When P-substituted ZnO (P63mc, Zn-site dopant fraction 6.25%, dopant concentration 2.6×10²¹ cm⁻³) (periodic array of neutral dopants, at the undoped r2SCAN lattice, site symmetry m, no spin-orbit coupling) is calculated with r²SCAN (remark: the same calculation in HSE06 missed its lab check), the rise of the absorption edge (undoped host with as many electrons in rigid bands) is 1.998 eV, the optical effective mass (undoped host with as many electrons in rigid bands) is 0.584 m_e and the unscreened plasma energy (undoped host with as many electrons in rigid bands) is 2.50 eV.